Computed values

r²SCAN ΔSCF on r²SCAN+rVV10 geometries predicts that a Xe atom (no bond to the surface) of reacted XeF2 (split into Xe (with no bond to the surface) and 2 × F (on Hf)) on OH-terminated m-HfO₂(001) (7.6 bridging OH nm⁻²) (0.95 nm⁻² coverage) (remark: not checked against measurements; other products may be lower) has a core-level Xe 3d5/2 binding-energy shift (relative to Xe bonded to 2 F in gaseous XeF2) of -4.29 eV, an initial-state part of the Xe 3d5/2 shift (relative to Xe bonded to 2 F in gaseous XeF2) of -3.38 eV and a final-state (screening) part of the Xe 3d5/2 shift (relative to Xe bonded to 2 F in gaseous XeF2) of -0.91 eV.
optB86b-vdW predicts that a parallel bilayer of WSi2N4 in AbBcBbA AbBcBbA stacking (4 GPa pressure applied perpendicular to the layers, first letter is the lowest site, anion sites in capitals) (remark: not checked against measurements) has an energy (enthalpy) relative to AbBcBbA BcCaCcB stacking of 139.61 meV per unit cell and an interlayer spacing between the facing atomic planes of 3.137 Å.
hybrid DFT (HSE06) predicts that the Ge–vacancy pair (Ge(C)–V(C)) in cubic diamond (C) (charge -1, spin 1/2, about C2h symmetry, nucleus: Ge with 6 C at 2.00 to 2.02 Å, part of the defect, 2.02 Å from the atom with the most spin) has a quadrupole coupling eQVzz/h of ⁷³Ge of 20.9 MHz, a field-gradient asymmetry η of 0.63, a net spin on the atom (in its Voronoi cell) of -0.009 electrons, a net s spin on the atom (in its PAW sphere) of -0.015 electrons, a net p spin on the atom (in its PAW sphere) of -0.042 electrons and a net d spin on the atom (in its PAW sphere) of 0.053 electrons.
r²SCAN+rVV10 gives a freestanding (011)-oriented monoclinic Hf₀.₅Zr₀.₅O₂ (P21/c) thin film with a thickness of 8 cation layers (alternating planes of hafnium and zirconium, uptake of 3 HF per 38 Å² cell on each face) (remark: not checked against measurements; sensitive to the arrangement of H) an effective coordination number in cation layer 1 (counted from the face with the higher vacuum level) of 6.4, an effective coordination number in cation layer 2 (counted from the face with the higher vacuum level) of 6.5, an effective coordination number in cation layer 3 (counted from the face with the higher vacuum level) of 6.6, an effective coordination number in cation layer 4 (counted from the face with the higher vacuum level) of 6.6, an effective coordination number in cation layer 5 (counted from the face with the higher vacuum level) of 6.6 and an effective coordination number in cation layer 6 (counted from the face with the higher vacuum level) of 6.6.
transition-state theory with Eckart tunneling on PBE0-D3(BJ)//ωB97X-D3(BJ) predicts that the homogeneous gas reaction in which HfH₃(CH₃O) and AlH₃ swap ligands to yield HfH₄ and AlH₂(CH₃O) (remark: not checked against measurements; in ωB97M-V at 300 °C it's limited by the products' separation, so only an upper bound; overstated, as the saddle lies below the reactants; the pair may be trapped as a complex) has a log10 of the rate constant in cm³ molecule⁻¹ s⁻¹ (100 °C, high-pressure limit) of -21.8, a log10 of the rate constant in cm³ molecule⁻¹ s⁻¹ (200 °C, high-pressure limit) of -19.1, a log10 of the rate constant in cm³ molecule⁻¹ s⁻¹ (300 °C, high-pressure limit) of -17.3 and a log10 of the rate constant in cm³ molecule⁻¹ s⁻¹ (400 °C, high-pressure limit) of -16.1.
DFT (r2SCAN) gives Se-doped Ge (Fd-3m, 6.8×10²⁰ cm⁻³, 1.56 at.% substitutional Se) (neutral dopants arranged periodically, fixed undoped r2SCAN cell, without spin-orbit interaction, Ec evaluated at L) (remark: not checked against measurements; its carriers are neither clearly free nor bound) a shift on doping of the lowest level into which the conduction band edge splits of -0.659 eV, a spectral weight of the lowest level into which the conduction band edge splits of 13 %, a shift on doping of the second-lowest level into which the conduction band edge splits of -0.026 eV and a spectral weight of the second-lowest level into which the conduction band edge splits of 74 %.
r²SCAN+rVV10 gives the etch step (*N)(*O)2Si(NH2) + HF(g) → (*N)(*O)2SiF + NH3(g) (HF replacing NH2) on amorphous Si2N2O with 1.7 NH2, 3.4 OH and 3.4 NH per nm² (at the Si that starts bonded to O at 1.63, O at 1.64, N at 1.71 and N at 1.72 Å, whose 1.71 Å bond breaks, 1.18 nm² cell) (remark: one patch of a glass that a learned potential made; one site of one small amorphous model; the surface is metastable, as it has a lower form) a highest occupied level of the slab (before the step, relative to vacuum) of -5.58 eV, a lowest unoccupied level of the slab (before the step, relative to vacuum) of -1.15 eV, a change in the cell's outward dipole (at the transition state, from the surface before the step) of 0.12 e Å and a Hirshfeld charge of the reacting Si atom (at the transition state) of 0.55 e.
r²SCAN+rVV10//rev-vdW-DF2 gives the reaction Ru(MeCp)2* → Ru(cyclo[C(CH2)CHCHCHCH])(MeCp)* + H* on Ru(0001) precovered with 7.5 O per nm² (1.59 nm² cell) (remark: the same calculation in rev-vdW-DF2 missed its lab check on clean surfaces' barriers; the barrier may be too high, as the path starts above the reactants' lowest state; any barrier to entering the layer is left out) an energy of the transition state relative to the gas-phase reactant of -0.84 eV.
HSE06 on r²SCAN geometries gives a Zn atom (bonded to 4 O; 3.71 Å from the defect) at interstitial H (charge -1; as H on metal; nearest metals Zn at 1.6 Å, In at 2.1 Å, In at 2.6 Å, In at 3.0 Å and In at 3.4 Å) in amorphous indium gallium zinc oxide with an atomic ratio of In:Ga:Zn = 2:1:2 (remark: such values missed their lab check; a learned potential made the glass; usually not the lowest form at this charge) a quadrupole coupling C_Q of ⁶⁷Zn of -19.8 MHz.
rev-vdW-DF2 predicts that subsurface F interstitial in Rh(111) (F adlayer at 5.3 at./nm² (3 at./cell), most weakly held atom buried at its energetically preferred site 2.15–4.3 Å down, rest of the layer still on the surface) (remark: a host atom moved far off its site; metastable, as a structure with a displaced host atom lies lower) has a vibrational frequency of F in the fixed host (lowest of three modes) of 122 cm⁻¹, a vibrational frequency of F in the fixed host (middle of three modes) of 164 cm⁻¹ and a vibrational frequency of F in the fixed host (highest of three modes) of 399 cm⁻¹.
HSE06 at r²SCAN's lattice predicts that the N-P pair (N(O)–P(Si)) in ZrSiO₄ (I4₁/amd) (charge -2, Cs symmetry, local vibrational mode: the 3rd highest of 3, in a phonon gap) (remark: its lab check passed, but had no case like this) has a harmonic wavenumber of 761 cm-1.
DFT (r2SCAN) gives N on As's site next to Sn on Ga's site in zinc-blende GaAs (F-43m) (charge -1, C3v symmetry) a mean distance from N to 3 Ga neighbours (for the defect's N, 64-site cell, one k-point) of 1.971 Å and a net spin moment of 0 μB.
r²SCAN on r²SCAN+rVV10 geometries gives a surface N atom (bonded to 3 Ga, and to Zr of the adsorbate; 0.1 Å below the adsorbate-free surface's top heavy atom; one of 2 alike) beside intact adsorbed ZrCl4 on clean GaN(101̄0) (1.01 nm⁻² coverage) a Bader charge of N (ground state) of -1.58 e and a Bader charge of N (with the core hole, counting its charge) of -1.34 e.
RPBE//r²SCAN+rVV10 predicts that the reaction O-H* + B(OMe)3 → O-B(OMe)2* + MeOH (first ligand exchange) on α-cristobalite SiO2(101) with 4.9 single silanols per nm² (1.63 nm² cell) (remark: not checked against measurements) has an adsorption energy before reaction (negative if bound) of 0.10 eV, a reaction energy (from the separated reactants to the separated products) of 0.06 eV, a reaction energy (from the separated reactants to the adsorbed products, before desorption) of 0.41 eV and a desorption energy of the gaseous product of -0.35 eV.
r²SCAN on r²SCAN+rVV10 geometries predicts that an F atom (bonded to W; one of 6 alike) of intact adsorbed WF6 on amorphous Si3N4 with 4.3 F and 4.3 NH per nm² (coverage 0.86 per nm²) (remark: one small patch, and a learned potential made the glass; the surface is metastable, as it has a lower form; at best metastable, as a reacted form is lower) has a Bader charge of F (ground state) of -0.56 e and a range of the initial-state F 1s shifts over the like atoms (highest less lowest) of 0.22 eV.
r²SCAN molecular dynamics predicts that one impact of a neutral 35 eV Ar atom on bare TiN(100) (incident along the normal, aimed at a point 0.1 Å from the highest atom, which is N, on a line that passes 0.10 Å from N at the top and 0.10 Å from Ti 2.2 Å below the top, slab at 0 K, depths below the host's highest atom, negative above it) (remark: one trajectory, not a mean) has a depth of the projectile (at 1 fs) of -3.57 Å, a depth of the projectile (at 6 fs) of -2.92 Å, a depth of the projectile (at 11 fs) of -2.27 Å, a depth of the projectile (at 16.3 fs) of -1.63 Å, a depth of the projectile (at 22.6 fs) of -1.00 Å and a depth of the projectile (at 25.4 fs) of -0.78 Å.
hybrid DFT (HSE06) predicts that Si on Te's site in trigonal Te (P3121) (with the pure elements as reservoirs) (remark: an unsure finite-size correction; not checked against measurements) has a formation energy with Fermi level in mid gap of 0.99 eV.
DFT (r2SCAN) gives interstitial C (Cᵢ) in RuAl (Pm3̄m) (structure type: CsCl, supercell size: 108 sites) a Bader charge of C of -1.53 e, a shortest C-Al distance of 1.93 Å, a coordination number of C of 6, a relaxation volume of 8.6 Å³, a lowest principal value of the elastic dipole tensor of 8.6 eV and a middle principal value of the elastic dipole tensor of 8.6 eV.
hybrid DFT (HSE06) predicts that the S-Sb pair (S(Si)–Sb(Si)) in diamond cubic Si (Fd3̄m) (total spin moment of 0 μB in the +1 charge state and 1 μB in the 0 charge state) (remark: it has rearranged away from the named sites; depends on the cell's size; such values missed their lab check) has an emission width at 0 K (hole capture at charge 0) of 0.07 eV.
r²SCAN+rVV10 predicts that an O vacancy near the interface of SiO₂ on Si₀.₇₅Ge₀.₂₅(001) strained to Si (0.9 Å into the Si0.75Ge0.25 from interface 1, total charge 0, reaction: Si-Si + HCl → Si-Cl + H-Si) (remark: one path at one site in one model; an end point may not be fully relaxed; not checked against measurements) has an energy of the initial state relative to the neutral site alone and HCl in the gas of 0.25 eV and an energy of the final state relative to the neutral site alone and HCl in the gas of -0.88 eV.
binary-encounter-Bethe (BEB) theory on G0W0 levels//ωB97X-D3(BJ) gives gaseous SiCl(OMe)3 (name: chlorotrimethoxysilane) (remark: not checked against measurements) a total electron-impact ionization cross section at 12 eV of 0.138 Å², a total electron-impact ionization cross section at 15 eV of 1.84 Å², a total electron-impact ionization cross section at 20 eV of 5.90 Å², a total electron-impact ionization cross section at 30 eV of 12.4 Å², a total electron-impact ionization cross section at 50 eV of 18.2 Å² and a total electron-impact ionization cross section at 70 eV of 19.7 Å².
DFT (r2SCAN) predicts that an O atom (bonded to 2 In and 1 Zn; to 2 In and 2 Zn without the defect; 1.97 Å from the defect) at an O vacancy (charge +2; the missing O was bonded to 3 In and 1 Zn; nearest metals Zn at 2.1 Å, In at 2.4 Å, In at 2.5 Å, In at 2.6 Å and In at 3.1 Å) in amorphous indium zinc oxide with an atomic In:Zn ratio of 5:1 (remark: not checked against measurements; a learned potential made the glass; without the cell's charged background, about 0.2 eV higher per unit of positive charge; with the core hole its sign may differ) has an initial-state O 1s binding-energy shift (relative to its element's mean in the defect-free film) of -0.17 eV and an initial-state O 1s binding-energy shift (relative to the same atom without the defect) of -0.50 eV.
ωB97M-V/C-PCM//B3LYP-D4 predicts that the hydrolysis of the Si–O bond of Si(OH)₃-OH in aqueous solution (associative pathway in pure water, 2 extra explicit H2O) (remark: this method missed its lab check) has a Gibbs energy of the reactant complex relative to the separated reactants (25 °C) of 10.8 kJ/mol, a Gibbs energy of the intermediate relative to the separated reactants (adduct, 25 °C) of 105.4 kJ/mol and a Gibbs energy of the product complex relative to the separated reactants (25 °C) of 10.8 kJ/mol.
DFT (PBEsol) predicts that a Cd-on-Si substitution (Cd(Si)) in zinc blende Ge₀.₅Si₀.₅ (ordered cell, defect charge -2) has an on-site force constant of Cd (in any direction) of 8.9 eV/Å².